rev-vdW-DF2 run on HfTaSe2Te2 (space group Pm, #6) (remark: doubtful: it includes the strain energy of another functional's geometry) finished: formation energy = -0.78 eV/atom
MACE-MPA-0+D3(BJ) (machine-learned potential) run on Pt3SeS5 (space group R3, #146) (remark: doubtful: it relaxed to a cell whose proportions differ from the given one's by over 8%) finished: formation energy = -0.44 eV/atom
SevenNet-0 (machine-learned potential) run on Nb2W2Mo (space group I4/mmm, #139) finished: formation energy = -0.16 eV/atom
DFT (PBE) run on SnSiO4 (space group Pmn21) finished: formation energy = -1.82 eV/atom
PET-OMAD-S (machine-learned potential) run on ordered TlGaSe0.5Te0.5S (space group Pma2, #28) finished: formation energy = -0.50 eV/atom
DFT (PBE) run on ordered Sr0.5Ca0.5TiO3 (space group I-42m, #121) (remark: doubtful: it includes the strain energy of another functional's geometry) finished: formation energy = -3.23 eV/atom
vdW-DF-cx run on SrMg2CO (space group P3m1, #156) (remark: doubtful: it includes the strain energy of another functional's geometry) finished: formation energy = -0.86 eV/atom
r2SCAN+D3(BJ)-ATM+SOC run on PdPtBrCl3, isolated sheet (remark: doubtful: it includes the strain energy of another functional's geometry) finished: formation energy = -0.51 eV/atom
rev-vdW-DF2 run on PbSnO2 (space group P4mm, #99) finished: formation energy = -1.36 eV/atom
DFT (r2SCAN) run on MgCdZn4O6 (space group Cm, #8) (remark: doubtful: it includes the strain energy of another functional's geometry) finished: formation energy = -1.74 eV/atom
MACE-MPA-0+D3(BJ) (machine-learned potential) run on CdIn4As4Se (space group R3m, #160) finished: formation energy = -0.25 eV/atom
PET-OMat-S+D3(BJ) (machine-learned potential) run on GeSSe (space group P3m1, #156), isolated sheet, 1L nanosheet finished: formation energy = -0.16 eV/atom
PET-MAD-S 1.6 (machine-learned potential) run on TiSnS4, isolated sheet finished: formation energy = -0.98 eV/atom
DFT (PBE) run on SrBiO2Cl (space group Cmcm, #63) finished: formation energy = -2.03 eV/atom
PET-MAD-S 1.6 (machine-learned potential) run on TaWSe4 (space group C2/m, #12) (remark: doubtful: it includes the strain energy of another functional's geometry) finished: formation energy = -0.76 eV/atom
PBEsol+D3 run on Ga6AsP4N (space group P1, #1) finished: formation energy = -0.37 eV/atom
SevenNet-0 (machine-learned potential) run on CdZn2O3 (space group Cmc21, #36) finished: formation energy = -1.32 eV/atom
PBE+D3(BJ) run on ordered BiScS1.5Te1.5 (space group Cm, #8) finished: formation energy = -0.92 eV/atom
DFT (PBEsol) run on NiAuIn2 (space group C2/m, #12) finished: formation energy = -0.18 eV/atom
vdW-DF-cx run on WCrO6 (space group Imma) finished: formation energy = -1.90 eV/atom
DFT (r2SCAN) run on tetragonal TlS (space group I4/mcm, #140) finished: formation energy = -0.34 eV/atom [experimental value: formation enthalpy = -52.72 kJ/mol, or -0.2732 eV/atom (298 K)]
PBEsol+D3(BJ) run on SnSSe (space group Cm, #8), isolated sheet, 1L nanosheet finished: formation energy = -0.36 eV/atom
optB88-vdW run on ReTe2 (space group Pa-3, #205) (remark: doubtful: it includes the strain energy of another functional's geometry) finished: formation energy = 0.40 eV/atom
DFT-LDA run on SbI3Cl7F (space group P1, #1) (remark: doubtful: it includes the strain energy of another functional's geometry) finished: formation energy = -0.85 eV/atom
DFT (PBEsol) run on rock salt AlAs (space group Fm-3m, #225) finished: formation energy = -0.24 eV/atom [experimental value: AlAs (F-43m): formation enthalpy = -28 kcal/mol]
DFT-LDA run on ordered Sn0.2Si0.7Ge0.1 (space group Cm, #8) (remark: doubtful: it includes the strain energy of another functional's geometry) finished: formation energy = 0.09 eV/atom
DFT (r2SCAN) run on HfReSi (space group P-62m, #189) finished: formation energy = -0.86 eV/atom
DFT (PBEsol) run on SnPbPCl (space group P2/m, #10) finished: formation energy = -0.40 eV/atom
revPBE run on TiS2 (space group I-42d, #122) (remark: doubtful: it includes the strain energy of another functional's geometry) finished: formation energy = -1.01 eV/atom [experimental value: TiS2 (hexagonal, P-3m1): formation enthalpy = -407.1 kJ/mol (298 K)]
PW91 run on anhydrite-type NaO4Cl (remark: doubtful: it includes the strain energy of another functional's geometry) finished: formation energy = -0.46 eV/atom [experimental value: formation enthalpy = -378 kJ/mol]
MACE-MPA-0 (machine-learned potential) run on ordered In0.2Ga0.4Al0.4Sb (space group R3m, #160) finished: formation energy = -0.15 eV/atom
DFT (PBE) run on CSi3 (space group P3m1) finished: formation energy = 0.30 eV/atom